Computed values

1. Y$_{2}$VAsO$_{8}$ (space group I$\bar{4}$m2, no. 119), $\mathrm{O_{i}}^{0}$, 36-atom cell, chemical potentials of the pure elements: PBEsol defect formation energy 1.2 eV
2. Ir2RhGa4 (space group I4/mmm), neutral Rh-on-Ir antisite, 28-atom cell, from the pure elements: r²SCAN defect formation energy -0.5 eV
3. K$_{2}$SnSeTe (space group P$\bar{1}$, no. 2), $\mathrm{V_{K}}^{0}$ (6-fold site), 30-atom cell, chemical potentials of the pure elements: HSE06 (remark: doubtful: it includes the strain energy of another functional's geometry) defect formation energy 2.3 eV
4. CrPt$_{3}$ (space group I4/mmm, no. 139), $\mathrm{V_{Cr}}^{0}$, Cr-rich case, periodic cell with 32 atoms: PBEsol defect formation energy 2.1 eV